DFT results

| Compound | System | Functional | Remark | Energy of the passivating reaction with atom exchange against H2 and F2 molecules (negative when exothermic), Fermi level mid-gap in amorphous InGaZnO4 [eV] | Passivation reaction energy (negative if exothermic) from HF (Fermi level at mid-gap of amorphous InGaZnO4) [eV] |
|---|---|---|---|---|---|
| O vacancy with extra H and F, near the a-Al2O3/a-InGaZnO4 interface | 2.4 angstroms inside the InGaZnO4 (amorphous) from interface 1 | HISS | one site in one model; a nearby site is lower; a lower state of another sort isn't counted; a lower structure may be missing; not checked against measurements | -5.97 | -2.93 |